Compound	Space group	System	Functional	Remark	Substitution energy [eV]
zirconium oxide Zr$_{3}$O	R$\bar{3}$c, No. 167	$\mathrm{N_{O}}$ defect, 1 in every 8 substituted	PBEsol	doubtful: it includes the strain energy of another functional's geometry	1.61
mercury cadmium zinc sulfide HgCdZn$_{2}$S$_{4}$	P3m1, No. 156	$\mathrm{Cu_{Zn}}$ defect (site 2 of 2), 1 in every 8 substituted	PBEsol	-	1.60
R8 Si	R$\bar{3}$, No. 148	$\mathrm{Ge_{Si}}$ defect (site 2 of 2), 1 in every 32 substituted	r²SCAN	doubtful	0.22
purple gold (AuAl$_{2}$)	-	$\mathrm{Zn_{Au}}$ defect, 1 in every 16 substituted	r²SCAN	doubtful	1.29
GePtS$_{2}$Se$_{2}$	-	$\mathrm{Sb_{Se}}$ defect in a sheet, 1 in every 12 substituted	r²SCAN	doubtful: it includes the strain energy of another functional's geometry	1.38
cobalt nickel silicide CoNiSi$_{4}$	R$\bar{3}$m, No. 166	$\mathrm{Pt_{Co}}$ defect, 1 in every 4 substituted	PBE	doubtful: it includes the strain energy of another functional's geometry	0.61
Cd$_{3}$ZnS$_{2}$Se$_{2}$	Pm, No. 6	$\mathrm{In_{Cd}}$ defect (site 3 of 3), 1 in every 12 substituted	MACE-MPA-0 (machine-learned potential)	-	0.51
vanadium silicide VSi$_{2}$	P3$_{1}$12, No. 151	$\mathrm{Bi_{Si}}$ defect, 1 in every 18 substituted	r²SCAN	-	3.81
ordered Sn$_{0.25}$Ge$_{0.75}$C	Pm, No. 6	$\mathrm{Al_{Ge}}$ defect (site 1 of 3), 1 in every 12 substituted	PBEsol	doubtful: it includes the strain energy of another functional's geometry	-0.82
MoSn3S8	R-3m	Al substituting for Sn, 1 in 6	r²SCAN	-	-1.43
indium aluminum arsenide In$_{2}$AlAs$_{3}$	P3m1, No. 156	$\mathrm{Ge_{As}}$ defect (site 5 of 6), 1 in every 24 substituted	r2SCAN+rVV10	doubtful: it includes the strain energy of another functional's geometry	1.35
barium titanium zirconium oxide Ba$_{2}$TiZrO$_{6}$	Fm$\bar{3}$m, No. 225	$\mathrm{Sb_{Zr}}$ defect, 1 in every 4 substituted	MACE-MPA-0 (machine-learned potential)	-	6.13